DFT results

## Sc2Sn [P63/mmc]
derived from the RPA on formation and cohesion (on r2SCAN's orbitals) results
RPA formation energy of the compound per Sn atom: -1.63 eV